Calculated properties

| Compound | Symmetry | System | Theory | Result |
|---|---|---|---|---|
| Hf₅TiRh₄ (101) surface | P4/mmm | 9.6 Å slab | HSE06 | density of states within about 0.2 eV of the Fermi level 0.579 states/eV per atom |
| LiO3 | Imm2 | - | MS1 | density of states within about 0.2 eV of the Fermi level 0.192 states/eV per atom; mean Fermi velocity 3.472 10⁵ m/s |
| layered LiMoO₂ (101̄0) surface | R3̄m | 6.4 Å slab | r²SCAN | density of states within about 0.2 eV of the Fermi level 0.353 states/eV per atom |
| Ir₄Ni₅ (110) surface | I4/mmm | 5.5 Å slab | r²SCAN | density of states within about 0.2 eV of the Fermi level 1.696 states/eV per atom |
| Sc2SnN | R-3m | (11-20) surface, 8.2 Å film | PBEsol | density of states within about 0.2 eV of the Fermi level 0.564 states/eV per atom |
| Ca₆NiSb₂ (101̄0) surface | P6̄2m | 14.2 Å slab | PBEsol | density of states within about 0.2 eV of the Fermi level 0.575 states/eV per atom |
| ZrAl₂Si | I4/mmm | - | vdW-DF-C09 | density of states within about 0.2 eV of the Fermi level 0.428 states/eV per atom; mean Fermi velocity 5.049 10⁵ m/s |
| AuAg₂SiSe₄ (100) surface | I4̄2m | 14.4 Å slab | r²SCAN | density of states within about 0.2 eV of the Fermi level 0.503 states/eV per atom |